Computed values

Within r2SCAN, In$_{3}$AlF$_{6}$ in Immm is found to have a convex hull distance ΔE$_{hull}$ of 86 meV atom⁻¹, a cohesive energy of 4.19 eV/atom and a density of 4.53 g/cm^3. C$_{3}$H$_{7}$O$_{8}$Yb in P$\bar{1}$ was studied in r2SCAN+rVV10, where its minimum hydrogen–oxygen bond distance d$_{min}$ equals 0.99 Å, its minimum hydrogen–carbon bond distance d$_{min}$ equals 1.09 Å, its minimum carbon–oxygen bond distance d$_{min}$ equals 1.26 Å and its minimum ytterbium–oxygen bond distance d$_{min}$ equals 2.25 Å. Within r2SCAN, Cs$_{4}$RbU$_{3}$O$_{12}$ in Im$\bar{3}$m is found to have a plasma energy of 0.49 eV, a square root of the mean-square Fermi velocity of 0.47 ×10⁵ m/s, a resistivity–mean free path product (ρλ) of 121 ×10⁻¹⁶ Ω m² and a current spin polarization of -100 %. ScTi$_{3}$Pd$_{12}$ in P4/mmm was studied in r2SCAN, where its bulk modulus B$_{0}$ equals 188 GPa.